Calculated properties

Calculations on the gas-phase reaction InEt2(hmds) → InEt2 + hmds (hmds: bis(trimethylsilyl)amido) with PBE0-D3(BJ) (remark: not checked against measurements) yield a bond dissociation enthalpy, ΔH_298 of 340.4 kJ/mol and an entropy change of the reaction at 298 K and 1 bar of 221 J/(mol K).
With rev-vdW-DF2 with spin-orbit coupling, we obtain for a 5-layer stack of BN in Ab Bc Ab Bc Cb stacking (sites lettered from the bottom, anions in capitals) (remark: not checked against measurements) a VBM at K relative to the vacuum level above of -5.899 eV, a fraction of the VBM probability density in layer 1 from the bottom of 98 %, a fraction of the VBM probability density in layer 2 from the bottom of 0.00 %, a fraction of the VBM probability density in layer 3 from the bottom of 2 %, a fraction of the VBM probability density in layer 4 from the bottom of 0.00 % and a fraction of the VBM probability density in layer 5 from the bottom of 0.00 %.
With rev-vdW-DF2, we obtain for single Ti atom on S-deficient freestanding monolayer 1H-TaS2, one S atom removed from the top surface (where it lands from below) a Bader partial charge of titanium of 1.33 e, a Hirshfeld-partitioned spin magnetization on Ti of 0.00 μ_B, a N↑ − N↓ of 0 μ_B, a shortest Ti–S distance d_min of 2.25 Å and a shortest Ti–Ta distance d_min of 2.94 Å.
Calculations on a Na interstitial defect (Na_i) in baddeleyite-type HfO2 (in the lowest form on its migration path) with r²SCAN (remark: a rival form or path lies close; not checked against measurements) yield a trace of the relaxation volume tensor for q = +1, EF at the VBM of 7.8 Å^3 and a relaxation volume in charge state +1 with the Fermi level at the conduction band minimum of 8.7 Å^3.
With harmonic transition-state theory on RPBE//rev-vdW-DF2, we obtain for the reaction MoF6* → MoF5* + F* on Si-terminated Mo3Si(110) (remark: the barrier may be too low, as DFT didn't follow the whole path) a 200 °C forward rate constant, log10(k/s⁻¹) of 0.3, a 300 °C forward rate constant, log10(k/s⁻¹) of 2.2, a 400 °C forward rate constant, log10(k/s⁻¹) of 3.6, a log10 kb (s⁻¹ per site, unit coverages) at 300 °C of -3.0 and a log10 of the reactive sticking coefficient at 300 °C of -2.5.
With RPBE on r2SCAN+rVV10 geometries, we obtain for lone molybdenum adatom on suspended monolayer 1H-WSe2 with one oxygen dopant replacing an Se atom of the upper face (remark: the same calculation in r2SCAN+rVV10 missed its lab check) a relative energy of the permeation transition state (reference: isolated atom) of 0.34 eV and an energy relative to an adatom on the pristine sheet at the transition state for passing through of 0.59 eV.
Calculations on the band of the bend of OH bonded to Si (mixed with the motion of the slab's own bonds; antisymmetric Si-O stretch of OH bonded to Si; the 2nd highest in wavenumber of 4 such; 2 modes per cell) on amorphous SiO2 slab bearing 4.1 OH per square nanometer of surface (1.5 nm² cell) with PBEsol (remark: not checked against measurements; one small patch, and a learned potential made the glass; rough, from few k-points) yield an IIR per cell (in-plane, x + y) of 37 km/mol.
Calculations on the aqueous equilibrium [NiF3(H2O)3]⁻ + F⁻ ⇌ [NiF4(H2O)2]²⁻ + H2O with ωB97M-V/SMD//B3LYP-D4 with no outer waters (remark: this method missed its lab check; the method's mean absolute error on like measurements is 8.1 log units; a species may have a lower form) yield a log10 of the stability constant at 25 °C of 6.0 and a standard free energy of reaction (ΔG°_r, 25 °C) of -34.5 kJ/mol.
With r²SCAN, we obtain for O interstitial in amorphous In-Ga-Zn-O (In:Ga:Zn = 3:2:1) (at a site where it rests at charge 0 as a peroxide ion, with O bonded to In at 2.12 Å, In at 2.18 Å, and O bonded to In at 2.19 Å, In at 2.25 Å) (remark: a learned potential made the glass; not checked against measurements, and a related check on crystals missed; a single hole may be bound too weakly; one site in one model; includes a lasting rearrangement of the glass) an effective U parameter (correlation energy) of -0.31 eV.
With ωB97M-V//ωB97X-D3(BJ), we obtain for e + PHBr2 → Br + PHBr+ + 2e (dissociative ionization, gas phase) (remark: not checked against measurements) a thermochemical reaction threshold ΔE(0 K) of 11.48 eV.
With r2SCAN + T-matrix and Boltzmann transport, we obtain for Ti at the In position (TiIn) in AsIn (charge +1, no free-carrier scattering, 1e20 defects/cm³, 300 K, relaxation-time approximation) (remark: this method missed its lab check on dopants that give free carriers; the defect's scattering is probably a little low; the host's gap nearly or wholly closes in this functional) a frequency below which phonons carry 50% of the heat of 0.97 THz and a phonon mean free path Λ corresponding to a normalized cumulative thermal conductivity of 50% of 320 nm.
With r²SCAN, we obtain for the fcc Rh(111) / 1 atomic plane of bcc Mo(110) / fcc Rh(111) junction (listed from the bottom up, matched at 6:5:6 surface cells, strained by up to 3%, each crystal's close-packed rows turned from the last one's by 19° then 19°, the two leads twinned) (remark: an idealized interface; a layer is distorted or partly rebuilt) a lower rhodium net Bader charge per unit area of -4.3 e/nm², a molybdenum net Bader charge per unit area of 8.6 e/nm² and a Q_Bader/A of the upper Rh of -4.3 e/nm².